Computed values

compound	space group	case	functional	remark	result
hydrolysis of GeH$_2$(OH)–SiH$_3$ (a cluster mimicking SiGe) at the Ge–Si bond promoted by NH$_3$(aq)	-	reactants plus 3 explicit H2O, etchant conc. 1 M, direct non-adduct route	LC-ωPBE-D3(BJ)/SMD//B3LYP-D4	this method missed its lab check; ωB97M-V's barriers for Ge and SiGe are far above those from measured etch rates	activation free energy at 25 °C (largest rise from the reactants or any earlier minimum) 137.3 kJ/mol; base-10 logarithm of the per-bond Eyring rate in s⁻¹ at 25 °C and an etchant concentration of 1 mol L⁻¹ -11.3
bare Mo(110) surface	-	surface Mo atom (bonded to H and 10 Mo, and to Si of the adsorbate; level with the adsorbate-free surface's top heavy atom; one of 2 alike) beside intact adsorbed SiH2(NHtBu)2, at a coverage of 0.65/nm²	r2SCAN ΔSCF on r2SCAN+rVV10 geometries	its lab check passed, but had no case like this; at best metastable, as a reacted form is lower	BE(Mo 3d5/2) relative to the Fermi edge with single-line experimental calibration 227.55 eV; E$_B$(Mo 3d5/2) − E$_B$(substrate Mo 3d5/2) -0.35 eV; Mo 3d5/2 core-level shift excluding final-state screening, relative to the same line of the substrate -0.30 eV; screening component of the substrate-referenced molybdenum 3d5/2 binding-energy shift -0.05 eV
rutile SnO$_2$	P4$_2$/mnm, #136	substitutional Pt on the Sn site ($\mathrm{Pt_{Sn}}$), most stable geometry for each charge state	HSE06	not checked against measurements	relaxation volume ΔV$_{rel}$ of the +1 charge state, Fermi energy at the valence band edge -5.0 Å³; relaxation volume at charge +1, Fermi level at the bottom of the conduction band 3.9 Å³
As dangling bond (backed by two Ga and one In) with O in place of the As near the interface of Al2O3 on In0.5Ga0.5As(110)	-	distance into In$_{0.5}$Ga$_{0.5}$As from interface 1: 0.6 Å (upper (110) face of In$_{0.5}$Ga$_{0.5}$As, Al$_2$O$_3$ overlayer)	TASK	one site in one model; shallow levels aren't counted	thermodynamically stable charge state for all Fermi levels in the In$_{0.5}$Ga$_{0.5}$As gap 0.00 e
amorphous Ga-Zn oxide (Ga:Zn = 2:1)	-	O atom (bonded to 3 Ga; 3.04 Å from the defect) at an O vacancy (charge +2; the missing O was bonded to 3 Ga; nearest metals Ga at 2.5 Å, Ga at 3.3 Å, Zn at 3.3 Å, Zn at 3.4 Å and Ga at 3.5 Å)	r2SCAN	such values missed their lab check; a learned potential made the glass; includes a lasting rearrangement of the glass	¹⁷O quadrupole coupling constant (C_Q) 5.07 MHz; electric field gradient asymmetry parameter 0.18
BCl$_3$/TiO$_2$-terminated tetragonal SrTiO$_3$(001) (clean)	-	non-dissociative adsorption, θ = 0.83 nm⁻²	HSE06-D3//r2SCAN+rVV10	not checked against measurements; the real surface's reconstruction is left out	E$_{ad}$ (negative values indicate attraction to the surface) -2.87 eV
Al$_2$O$_3$/GaN(0001) stack	-	O atom (bonded to 3 Al at 1.79 to 1.84 Å; 5.2 Å from the defect's centre; 3.1 Å into the amorphous Al2O3 from the interface at the Ga face (0001) of GaN) at an O vacancy (charge +2; 1.1 Å into the amorphous Al2O3 from the interface at the Ga face (0001) of GaN) in a stack	HSE06	one small model of the interface; the glass has partly ordered; includes a wider rearrangement of the stack	O IAO charge (ground state) -0.89 e
three-step thermal ALD of Ru on Ru(10$\bar{1}$1) using Ru(EtCp)(DMPD), then O$_2$, then H$_2$	-	doses: 10 Pa for 2 s then 100 Pa for 10 s then 100 Pa for 10 s, with 5 s purges, dmpd: 2,4-dimethylpentadienyl	a mean-field microkinetic model on rev-vdW-DF2 (worse than guessing on published processes)	this model missed its lab check; the model has no sink for the precursor's carbon, so any that stays limits growth; no sign that the precursor is stable; saturation is unsure, as dense layers rebuild the surface; the precursor may go on decomposing, so the real window may end far lower; the film may be impure	ALD process window, max. temperature (50–400 °C scanned) 400 °C
NbN	Fm$\bar{3}$m, #225	stretched equally in all directions within (111), thickness unconstrained	r2SCAN	in r2SCAN the structure is unstable, or nearly so, even before it's strained	small-strain biaxial modulus 309 GPa
dissociation of Ni(CH$_2$CHCH$_2$)$_2$* into Ni(CH$_2$CHCH$_2$)* and CH$_2$CHCH$_2$* on the Si-terminated NiSi$_2$(111) slab precovered by CH$_3$ at 5.2 per nm²	-	A = 1.15 nm²	RPBE//rev-vdW-DF2	the barrier may be too high, as the path starts above the reactants' lowest state; the saddle has no imaginary mode on a rigid slab; the reactant is unbound in this method, so this means little	reaction barrier measured from the adsorbed reactant 0.36 eV
amorphous oxide with a metal composition of In:Ga:Zn = 2:1:3	-	Zn atom (bonded to 4 O and 1 H; to 5 O without the defect; 2.15 Å from the defect) at an O vacancy holding one H (charge -1; as H on metal; the missing O was bonded to 1 In and 3 Zn; nearest metals Zn at 2.0 Å, Zn at 2.2 Å, In at 2.2 Å, Zn at 2.4 Å and Zn at 3.2 Å)	r2SCAN	such values missed their lab check; a learned potential made the glass; it may ionize in a larger cell; metals trap two of the electrons, and in HSE06 such forms are almost never as stable as charge +1	C_Q (e²qQ/h) of ⁶⁷Zn -25.0 MHz; electric field gradient asymmetry parameter 0.75
Ga dangling-bond site backed by three N and substituted with Ge, near the interface of SiO$_2$ on the polar orientations of Al$_{0.25}$Ga$_{0.75}$N	-	0.5 Å deep in Al$_{0.25}$Ga$_{0.75}$N, measured from interface 1, its cation face (0001) adjoining SiO$_2$	r2SCAN	one site in one model; includes a wider rearrangement of the stack; not checked against measurements	passivation reaction energy (negative if exothermic) exchanging atoms with Ge and α-Ga (Fermi level at mid-gap of Al0.25Ga0.75N) 0.93 eV
hexagonal La$_2$O$_3$	P$\bar{3}$m1, #164	substitutional N on the O site neighboring substitutional Sr on the La site ($\mathrm{N_{O}}$–$\mathrm{Sr_{La}}$), charge +3, spin 1/2, on the O site with 4 La at a mean 2.39 Å, about C1 symmetry, nucleus: O with 1 N at 1.35 Å, 1 Sr at 2.45 Å and 3 La at 2.52 to 3.26 Å, 1.35 Å from the atom with the most spin, mean of 2 alike	r2SCAN on HSE06 geometries	-	¹⁷O NQCC -12.1 MHz; spin density integrated over the atom's Voronoi cell 0.190 electrons
HfO$_2$ (polar orthorhombic, No. 29) doped with Sc and P on 3.12% and 3.12% of the cation sites respectively	-	all stresses relaxed to zero, one SQS model Hf$_{30}$ScPO$_{64}$, homogeneous (not domain-wall) switching with polar and spacer layers swapped	HSE06 on r2SCAN+rVV10 geometries	not checked against measurements; may be too low, as this method's own top may lie elsewhere; another path to the same state is lower	transition-state energy for polarization switching, relative to the initial polar state 38.8 meV per formula unit
alpha-quartz SiO$_2$	P3$_2$21, #154	substitutional Sn on the Si site neighboring H in an interstitial position ($\mathrm{Sn_{Si}}$–$\mathrm{H_{i}}$), most stable geometry for each charge state	DD-r2SCAN	not checked against measurements	charge-state transition level (+1/0) referenced to the VBM 6.03 eV; ∂(ε(+1/0) − E$_{VBM}$)/∂P 147 meV/GPa; shift per unit pressure of the (+1/0) trap depth measured from the conduction band edge, E$_C$ − E$_T$ -18 meV/GPa
β-Si3N4(0001) with 6.0 OH and 6.0 NH per nm²	-	etch step (*N)2(*NH)Si(OH) + HF(g) + HF(g) → (*N)(*NH)SiF(OH) + *NH + HF(g) (HF breaking the Si-N back bond (to *N), with a second HF as the proton's relay), 1.50 nm² cell	RPBE//r2SCAN+rVV10	r2SCAN+rVV10 missed its lab check on barriers; a higher saddle may lie on the way; the saddle may be that of another motion; the surface is metastable, as it has a lower form	reaction barrier measured from the adsorbed initial state 1.29 eV; energy of the transition state with respect to the infinitely separated reactants 0.82 eV; reverse barrier height measured from the adsorbed product state 0.41 eV